r2SCAN+U and HSE06 gives Mn3Fe2Ge3O12 garnet a ν of the strongest IR band of 699 cm^-1, an integrated intensity of the strongest infrared absorption band of 3075 km/mol, a total integrated IR intensity of 15101 km/mol and a frequency of the highest polar LO mode of 808 cm^-1.
r2SCAN+rVV10 and r2SCAN gives C3H3KO3 (space group P21/c) a ν of the strongest IR band of 1635 cm^-1, an integrated intensity of the strongest infrared absorption band of 855 km/mol, a total integrated IR intensity of 2117 km/mol and a frequency of the highest polar LO mode of 3134 cm^-1.
r2SCAN+rVV10 and r2SCAN predicts that InGaSnF6 (space group P3m1, trigonal) has a ν of the strongest IR band of 484 cm^-1, an integrated intensity of the strongest infrared absorption band of 626 km/mol, a total integrated IR intensity of 2766 km/mol and a frequency of the highest polar LO mode of 561 cm^-1.
r2SCAN+rVV10 and r2SCAN gives In2GeS (space group I-42d, tetragonal) a ν of the strongest IR band of 229 cm^-1, an integrated intensity of the strongest infrared absorption band of 889 km/mol, a total integrated IR intensity of 1557 km/mol and a frequency of the highest polar LO mode of 273 cm^-1.
r2SCAN+U and HSE06 gives Cs2KCoF6 (space group Immm, orthorhombic) a ν of the strongest IR band of 454 cm^-1, an integrated intensity of the strongest infrared absorption band of 430 km/mol, a total integrated IR intensity of 2026 km/mol and a frequency of the highest polar LO mode of 531 cm^-1.
r2SCAN+rVV10 and r2SCAN predicts that TlSmSe2 (space group R-3m) has a ν of the strongest IR band of 124 cm^-1, an integrated intensity of the strongest infrared absorption band of 705 km/mol, a total integrated IR intensity of 1042 km/mol and a frequency of the highest polar LO mode of 197 cm^-1.
r2SCAN gives GaVO4 (space group Pnc2, orthorhombic) a ν of the strongest IR band of 475 cm^-1, an integrated intensity of the strongest infrared absorption band of 1573 km/mol, a total integrated IR intensity of 8700 km/mol and a frequency of the highest polar LO mode of 873 cm^-1.
r2SCAN gives Hf2ZrNi4Bi4 (space group I-42m, tetragonal) a ν of the strongest IR band of 228 cm^-1, an integrated intensity of the strongest infrared absorption band of 883 km/mol, a total integrated IR intensity of 2412 km/mol and a frequency of the highest polar LO mode of 240 cm^-1.
r2SCAN predicts that La3O2F5 (space group Pnma, orthorhombic) has a ν of the strongest IR band of 284 cm^-1, an integrated intensity of the strongest infrared absorption band of 442 km/mol, a total integrated IR intensity of 4990 km/mol and a frequency of the highest polar LO mode of 549 cm^-1.
r2SCAN+rVV10 and r2SCAN predicts that CuAlBr4 (space group P-42c, tetragonal) has a ν of the strongest IR band of 378 cm^-1, an integrated intensity of the strongest infrared absorption band of 385 km/mol, a total integrated IR intensity of 896 km/mol and a frequency of the highest polar LO mode of 414 cm^-1.
r2SCAN+rVV10 and r2SCAN predicts that Al2BiP (space group I-42d, tetragonal) has a ν of the strongest IR band of 413 cm^-1, an integrated intensity of the strongest infrared absorption band of 716 km/mol, a total integrated IR intensity of 1721 km/mol and a frequency of the highest polar LO mode of 445 cm^-1.
r2SCAN predicts that K2UGeO6 (space group P42/m, tetragonal) has a ν of the strongest IR band of 688 cm^-1, an integrated intensity of the strongest infrared absorption band of 1967 km/mol, a total integrated IR intensity of 6911 km/mol and a frequency of the highest polar LO mode of 870 cm^-1.
r2SCAN predicts that Sr2CdWO6 (space group P21/c, monoclinic) has a ν of the strongest IR band of 578 cm^-1, an integrated intensity of the strongest infrared absorption band of 1347 km/mol, a total integrated IR intensity of 10400 km/mol and a frequency of the highest polar LO mode of 729 cm^-1.
r2SCAN predicts that CsNbO3 (space group P21/c, monoclinic) has a ν of the strongest IR band of 496 cm^-1, an integrated intensity of the strongest infrared absorption band of 651 km/mol, a total integrated IR intensity of 4388 km/mol and a frequency of the highest polar LO mode of 870 cm^-1.
r2SCAN+rVV10 and r2SCAN predicts that Sr3SiO (space group Pnma) has a ν of the strongest IR band of 144 cm^-1, an integrated intensity of the strongest infrared absorption band of 628 km/mol, a total integrated IR intensity of 3842 km/mol and a frequency of the highest polar LO mode of 374 cm^-1.
r2SCAN+U and HSE06 predicts that Cu2CoB2O6 (space group P21/c, monoclinic) has a ν of the strongest IR band of 1139 cm^-1, an integrated intensity of the strongest infrared absorption band of 1650 km/mol, a total integrated IR intensity of 8103 km/mol and a frequency of the highest polar LO mode of 1564 cm^-1.